Computed values

When H1 I1 S1 Sn1 (No. 12) is calculated with r2SCAN+rVV10, the volume is 25.4 Å³/atom.